Computed values

Li4Al3Ge3O12I sodalite
functional: r2SCAN
NLO coefficient d_powder: 0.66 pm/V
maximum SHG coefficient d for parallel pump and harmonic polarizations: 0.90 pm/V
real part of the refractive index: 1.632
Miller's delta: 0.143 pm/V

K2SiAs2 (#72)
functional: r2SCAN and r2SCAN+rVV10
ε∞: 5.62
ε_ionic: 3.70
real part of the refractive index: 2.37
birefringence magnitude: 0.584
sub-bandgap reflectance: 0.165
αe: 21.0 Å³ per formula unit

MgZnSe2 (Pna21), holes
functional: HSE06 with spin–orbit coupling
maximum power factor per unit relaxation time (PF/τ) at 300 K: 7.0 ×10¹⁰ W/(m K² s)
maximum power factor per unit relaxation time (PF/τ) at 600 K: 19 ×10¹⁰ W/(m K² s)
maximum power factor per unit relaxation time (PF/τ) at 900 K: 32 ×10¹⁰ W/(m K² s)

Cs4ZrO4 (P21/c), at 300 K
functional: r2SCAN+rVV10
frequency below which phonons contribute 50% of κL in 100 nm grains: 28 cm⁻¹
frequency below which phonons contribute 90% of κL in 100 nm grains: 266 cm⁻¹

Sr2MoO4 (Pbca)
functional: r2SCAN+U
E_hull: 0.0 meV atom⁻¹
calculated density: 5.49 g/cc

Ti(CO3)2 (P21/c), electrons
functional: r2SCAN with spin–orbit coupling
Seebeck coefficient S at T = 600 K and doping concentration 1e+18 cm⁻³: -591 μV K⁻¹
Seebeck coefficient S at T = 600 K and doping concentration 1e+19 cm⁻³: -393 μV K⁻¹
Seebeck coefficient S at T = 600 K and doping concentration 1e+20 cm⁻³: -205 μV K⁻¹
Seebeck coefficient S at T = 600 K and doping concentration 1e+21 cm⁻³: -75 μV K⁻¹

Cu4Al (#198)
functional: r2SCAN
λ: 0.22
proportion of the total e-ph coupling strength λ carried by the three lowest-lying branches: 17 %
critical temperature for superconductivity: 0.00 K
anisotropic superconducting transition temperature: 0.00 K
electronic heat capacity coefficient renormalised by electron-phonon coupling: 3.5 mJ/(K² mol of formula units)
density of states at the Fermi level for both spins: 0.25 per eV per atom

Sr3AlSb3 (#64), hole carriers
functional: HSE06 with spin–orbit coupling
Seebeck coefficient S at T = 900 K and doping concentration 1e+18 cm⁻³: 453 μV K⁻¹
Seebeck coefficient S at T = 900 K and doping concentration 1e+19 cm⁻³: 408 μV K⁻¹
Seebeck coefficient S at T = 900 K and doping concentration 1e+20 cm⁻³: 219 μV K⁻¹
Seebeck coefficient S at T = 900 K and doping concentration 1e+21 cm⁻³: 61 μV K⁻¹

Zn2Ni3O8 (#12), 300 K
functional: r2SCAN+U
median phonon mean free path for heat conduction: 95 nm
median group velocity of heat-carrying phonons: 3.9 km/s
τ_median of heat-conducting phonons: 22 ps

CaPdIn (#62)
functional: r2SCAN
mean phonon frequency ⟨ω⟩ for Ca atoms: 154 cm⁻¹
mean phonon frequency ⟨ω⟩ for Pd atoms: 100 cm⁻¹
mean phonon frequency ⟨ω⟩ for In atoms: 108 cm⁻¹

Cs3CdI5 (#62)
functional: HSE06
ε∞: 3.18
real part of the refractive index: 1.78
birefringence magnitude: 0.019
sub-bandgap reflectance: 0.079
αe: 43.2 Å³ per formula unit

Hf3Ni4Sb4 (I-42m)
functional: r2SCAN with spin–orbit coupling
remark: The undoped crystal's own electrons and holes change the coefficient by 10 μV/K or more up to 10¹⁸ per cm³ at 600 K and up to 10¹⁹ at 900 K, and the second set's often at heavier doping and lower temperature too. Those values, of which some even have their sign reversed, hang on the gap, and on giving electrons and holes the same relaxation time. HSE06 gives these bands a gap of 0.84 eV
thermopower of the undoped material at 600 K assuming DOS-proportional scattering: -394 μV K⁻¹
thermopower of the undoped material at 900 K assuming DOS-proportional scattering: -315 μV K⁻¹

BaMg3Sn2 (#12), hole carriers
functional: HSE06 with spin–orbit coupling
maximum power factor per unit relaxation time (PF/τ) at 300 K: 1.6 ×10¹⁰ W/(m K² s)
maximum power factor per unit relaxation time (PF/τ) at 600 K: 5.7 ×10¹⁰ W/(m K² s)
maximum power factor per unit relaxation time (PF/τ) at 900 K: 8.9 ×10¹⁰ W/(m K² s)

TbMoB4 (Pbam)
functional: r2SCAN
mean phonon frequency ⟨ω⟩ for Tb atoms: 144 cm⁻¹
mean phonon frequency ⟨ω⟩ for Mo atoms: 248 cm⁻¹
mean phonon frequency ⟨ω⟩ for B atoms: 606 cm⁻¹

BaMn2O(PO4)2 (C2)
functional: HSE06
ε∞: 3.17
real part of the refractive index: 1.78
birefringence magnitude: 0.147
sub-bandgap reflectance: 0.079
αe: 18.7 Å³ per formula unit

BaCa2Ti2H14 (#139), 300 K
functional: r2SCAN
lattice contribution to the thermal conductivity parallel to a: 7.9 W/mK
lattice contribution to the b-axis thermal conductivity: 7.9 W/mK
c-axis lattice thermal conductivity: 8.0 W/mK